When As substituting for Si (3-fold site) in ZrPtSi2 (space group Cmcm) (1 in 36) is calculated with HISS, the near-Fermi-level density of states (DOS, window half-width ≈ 0.4 eV) is 0.177 states/eV per atom.
When N5 Sc4 Zr1 (space group Immm) is calculated with DFT-PBEsol, the elastic Debye temperature θD is 858.9 K.
When Ag1 La1 Ni1 Si2 (space group P4/nmm) is calculated with DFT-HSE06, the near-Fermi-level density of states (DOS, window half-width ≈ 0.2 eV) is 0.264 states/eV per atom.
When Cd1 Cu1 Si2 Ti3 Zn2 (space group Amm2) is calculated with SG4, the near-Fermi-level density of states (DOS, window half-width ≈ 0.4 eV) is 0.767 states/eV per atom.
We ran DFT-r2SCAN on Ge3 Pd1 Sc3 (001) (space group C2/m) (12.3 Å slab) and found that its theoretical bandgap energy is 0.00 eV.
When Zr_Y in Ca4 Sc1 Te8 Y3 (space group R-3m) (site fraction 1/6) is calculated with DFT-HSE06, the near-Fermi-level density of states (DOS, window half-width ≈ 0.4 eV) is 0.330 states/eV per atom.
We ran AM05 on Cr3 Mo3 P4 Zr1 (space group P-6m2) and found that its near-Fermi-level density of states (DOS, window half-width ≈ 0.4 eV) is 0.957 states/eV per atom and its largest local magnetic moment (spin contribution) is 0.000 Bohr magnetons.
When Hf5 Nb1 Ru6 (space group Immm) is calculated with PET-MAD-S 1.6 (machine-learned potential), the lowest zone-centre optic mode frequency (negative when imaginary) is 84.39 cm-1.
When Co5 Cu1 Ga4 (space group P4/mmm) is calculated with DFT-HSE06 (remark: doubtful: the run may have ended in a false, metastable or unconverged electronic or spin state), the near-Fermi-level density of states (DOS, window half-width ≈ 0.2 eV) is 0.311 states/eV per atom, the degree of spin polarisation around EF is -13.06 % and the largest local magnetic moment (spin contribution) is 1.803 Bohr magnetons.
When O8 Sn3 Sr2 (space group C2/m) is calculated with DFT-HSE06, the strong-absorption onset (α = 10 μm⁻¹) is 5.305 eV, the R(589 nm) is 8.371 %, the real part of the complex refractive index at 589 nm is 1.814, the imaginary part of the refractive index at 589 nm is 0.000, the real part of the complex refractive index at 193 nm is 2.046 and the imaginary part of the refractive index at 193 nm is 0.337.
When Ni2 Si1 (111) (space group Fm-3m) (15.2 Å slab) is calculated with DFT-HSE06 (remark: doubtful: it includes the strain energy of another functional's geometry), the surface energy is 1.26 J m⁻².
We ran DFT-PBEsol on Zn_Au in Au2 Cs3 I1 (space group P4/mmm) (25% Zn doping) (remark: doubtful) and found that its net spin magnetization integrated over the cell is 0.154 Bohr magnetons and its largest local magnetic moment (spin contribution) is 0.009 Bohr magnetons.
We ran optPBE-vdW on Ir3 Pt1 Si4 Sr4 (space group I-42m) (remark: doubtful: it includes the strain energy of another functional's geometry) and found that its enthalpy of mixing ΔH_mix from the P4/nmm end members SrIrSi and SrPtSi is -5.128 meV/atom.
When Zn_Co (next to 6 Co, 3 Fe and 3 Ni) in Co3 Fe3 Ni4 (space group P3m1) (16.7% Zn doping) is calculated with DFT-HSE06, the near-Fermi-level density of states (DOS, window half-width ≈ 0.4 eV) is 0.458 states/eV per atom, the degree of spin polarisation around EF is -54.42 %, the net spin magnetization integrated over the cell is 33.04 Bohr magnetons and the largest local magnetic moment (spin contribution) is 3.124 Bohr magnetons.
We ran SevenNet-0 (machine-learned potential) on Fe3 Ni5 Pt2 (space group P4/mmm) and found that its C44 is 80.93 GPa, its ν (Hill average) is 0.384, its aggregate compressional wave velocity VP is 5.141 km/s, its polycrystalline shear wave velocity is 2.232 km/s and its elastic Debye temperature θD is 326.6 K.
We ran MACE-MPA-0 (machine-learned potential) on the (11-20) surface of Ca2LuSbO6 (space group R-3) (5.7 Å film) and found that its surface energy is 1.13 J m⁻².